Simulation summary

Within GGA-PBEsol, Y$_{6}$Ag$_{4}$AlGa [C2/m] is found to have a ΔH$_{f}$ of -0.41 eV/atom.

Within WC, YScPd [Pnma] (remark: doubtful: it includes the strain energy of another functional's geometry) is found to have a ΔH$_{f}$ of -0.66 eV/atom.

Within BLYP, Cs$_{2}$PdH$_{4}$ [P4$_{2}$/mnm] is found to have a ΔH$_{f}$ of -0.47 eV/atom.

La$_{2}$PtN$_{2}$ [I4/mmm] was studied in GGA-PBEsol, where its ΔH$_{f}$ equals -1.32 eV/atom.

Within AM05, Ca$_{6}$O$_{5}$F [C2/m] (remark: doubtful: it includes the strain energy of another functional's geometry) is found to have a ΔH$_{f}$ of -2.97 eV/atom.

Co$_{5}$Ge$_{3}$ [P6$_{3}$/mcm] was studied in PET-OMat-S (machine-learned potential), where its ΔH$_{f}$ equals -0.08 eV/atom.

As measured, InTe (I4/mcm) has a formation enthalpy of -17.2 kcal/mol (298 K). indium(II) telluride [Pnnm] was studied in r²SCAN, where its ΔH$_{f}$ equals -0.38 eV/atom.

Zr$_{2}$ZnO [Cmcm] was studied in MACE-MPA-0 (machine-learned potential), where its ΔH$_{f}$ equals -1.41 eV/atom.

A 2D sheet of Ta$_{3}$CSe$_{3}$ [R$\bar{3}$] (1L nanosheet) was studied in rVV10, where its ΔH$_{f}$ equals -0.57 eV/atom.

Within PET-OMAD-S (machine-learned potential), InB$_{2}$P$_{2}$As [P3m1] is found to have a ΔH$_{f}$ of 0.10 eV/atom.

Cu$_{2}$Al$_{2}$SSe$_{3}$ [C2] was studied in r²SCAN, where its ΔH$_{f}$ equals -0.81 eV/atom.

BiSbSe$_{3}$ [Pmn2$_{1}$] was studied in SG4 (remark: doubtful: it includes the strain energy of another functional's geometry), where its ΔH$_{f}$ equals -0.30 eV/atom.

MgTiIrGa [F-43m] was studied in LDA (remark: doubtful: it includes the strain energy of another functional's geometry), where its ΔH$_{f}$ equals -0.60 eV/atom.

Within r²SCAN, Ti$_{5}$Mn$_{3}$In [Imm2] (remark: doubtful: it includes the strain energy of another functional's geometry) is found to have a ΔH$_{f}$ of -0.04 eV/atom.

Within LDA, Cd4SnS4Se [R3m] (remark: doubtful: it includes the strain energy of another functional's geometry) is found to have a ΔH$_{f}$ of -0.61 eV/atom.

Within r²SCAN+D3(BJ)-ATM, Ti$_{3}$InS$_{6}$ [R$\bar{3}$] is found to have a ΔH$_{f}$ of -1.45 eV/atom.

K$_{2}$BeGeCl$_{6}$ [R3] was studied in HSE06 (remark: doubtful: it relaxed to a cell whose proportions differ from the given one's by over 8%), where its ΔH$_{f}$ equals -1.55 eV/atom.

Within GGA-PBEsol, Hf3In [P63/mmc] is found to have a ΔH$_{f}$ of -0.17 eV/atom.

Within PET-OMat-S (machine-learned potential), MnFe$_{3}$ [I4/mmm] is found to have a ΔH$_{f}$ of 0.05 eV/atom.

Within BEEF-vdW, Cs$_{2}$AgCl [Cmcm] (remark: doubtful: it includes the strain energy of another functional's geometry) is found to have a ΔH$_{f}$ of -1.08 eV/atom.

AcOCl [P4/nmm] was studied in HSE06, where its ΔH$_{f}$ equals -3.35 eV/atom.

Within HSE06, Cr$_{2}$Rh$_{3}$Zn [P4/mmm] (remark: doubtful: it includes the strain energy of another functional's geometry) is found to have a ΔH$_{f}$ of -0.24 eV/atom.

Au$_{3}$InSb$_{2}$ [I4/mmm] was studied in r²SCAN+SOC (remark: doubtful: it includes the strain energy of another functional's geometry), where its ΔH$_{f}$ equals -0.09 eV/atom.

Within GGA-PBEsol, Sr4Ni2Pt6Si3Ge5 [Fmm2] is found to have a ΔH$_{f}$ of -0.79 eV/atom.